Formula & Space group & Functional & Remark & Result & measured \\
\hline
Pb$_{2}$AlNbO$_{6}$ & P4/mmm, tetragonal & PET-OMat-S (machine-learned potential) & - & elastic constant C$_{44}$ 98.80 GPa; Poisson's ratio from the Hill-averaged bulk and shear moduli 0.263; polycrystalline longitudinal elastic wave velocity v$_{l}$ 5.973 km/s; speed of sound (shear waves, polycrystal) 3.389 km/s; Debye temperature (elastic) 481.2 K & - \\
P3Se2S & P-3m1 & PET-MAD-S 1.6 (machine-learned potential) & - & elastic constant C$_{44}$ 28.38 GPa; Poisson's ratio from the Hill-averaged bulk and shear moduli 0.379; polycrystalline longitudinal elastic wave velocity v$_{l}$ 5.142 km/s; speed of sound (shear waves, polycrystal) 2.273 km/s; Debye temperature (elastic) 291.4 K & - \\
GeSi13 & R3m & PET-OMat-S (machine-learned potential) & - & elastic constant C$_{44}$ 52.71 GPa; Poisson's ratio from the Hill-averaged bulk and shear moduli 0.218; Vickers hardness predicted by an empirical model 8.885 GPa; polycrystalline longitudinal elastic wave velocity v$_{l}$ 8.050 km/s; speed of sound (shear waves, polycrystal) 4.834 km/s; Debye temperature (elastic) 580.6 K & - \\
Mg$_{2}$LiPd$_{3}$In$_{2}$ & P-4m2, tetragonal & MACE-MPA-0 (machine-learned potential) & - & elastic constant C$_{44}$ 54.20 GPa & - \\
WSiC$_{2}$ & P3m1, trigonal & PET-OMat-S (machine-learned potential) & - & elastic constant C$_{44}$ 41.29 GPa; Poisson's ratio from the Hill-averaged bulk and shear moduli 0.349; polycrystalline longitudinal elastic wave velocity v$_{l}$ 6.152 km/s; speed of sound (shear waves, polycrystal) 2.966 km/s; Debye temperature (elastic) 437.4 K & - \\
PbZnTe2 & R-3m & MACE-MPA-0 (machine-learned potential) & - & elastic constant C$_{44}$ 18.28 GPa; Poisson's ratio from the Hill-averaged bulk and shear moduli 0.393; polycrystalline longitudinal elastic wave velocity v$_{l}$ 2.814 km/s; speed of sound (shear waves, polycrystal) 1.182 km/s; Debye temperature (elastic) 129.3 K & - \\
Li$_{2}$AgSn & Fm-3m, cubic & PBE & - & elastic constant C$_{44}$ 40.85 GPa; Poisson's ratio from the Hill-averaged bulk and shear moduli 0.315 & - \\
rock-salt VC & Fm-3m & LDA & - & elastic constant C$_{44}$ 199.0 GPa; Poisson's ratio from the Hill-averaged bulk and shear moduli 0.222; polycrystalline longitudinal elastic wave velocity v$_{l}$ 10.34 km/s; speed of sound (shear waves, polycrystal) 6.186 km/s; Debye temperature (elastic) 993.6 K & Poisson's ratio 0.22 (cubic) \\
Ti$_{7}$Ag$_{3}$Al$_{4}$ & P4mm, tetragonal & MACE-MPA-0 (machine-learned potential) & - & elastic constant C$_{44}$ 91.65 GPa & - \\
KSn2AsBr2 & P-6m2 & PET-MAD-S 1.6 (machine-learned potential) & - & elastic constant C$_{44}$ 20.54 GPa; Poisson's ratio from the Hill-averaged bulk and shear moduli 0.285; polycrystalline longitudinal elastic wave velocity v$_{l}$ 3.345 km/s; speed of sound (shear waves, polycrystal) 1.834 km/s; Debye temperature (elastic) 193.8 K & - \\
Mg$_{3}$ZnGe$_{2}$O$_{8}$ & R-3m, rhombohedral & rigid-ion Morse (force field) & - & elastic constant C$_{44}$ 78.76 GPa; Poisson's ratio from the Hill-averaged bulk and shear moduli 0.286; polycrystalline longitudinal elastic wave velocity v$_{l}$ 7.796 km/s; speed of sound (shear waves, polycrystal) 4.267 km/s; Debye temperature (elastic) 651.4 K & - \\
Fe & Fm-3m & revPBE & doubtful & elastic constant C$_{44}$ 248.6 GPa; Poisson's ratio from the Hill-averaged bulk and shear moduli 0.243; polycrystalline longitudinal elastic wave velocity v$_{l}$ 7.586 km/s; speed of sound (shear waves, polycrystal) 4.421 km/s; Debye temperature (elastic) 670.5 K & Fe (Im-3m): longitudinal speed of sound 5900 m/s (typical value), transverse speed of sound 3.26 km/s; Fe (α, Im-3m): Poisson's ratio 0.28 (293 K); Fe (α, bcc, Im-3m): Debye temperature 467 K \\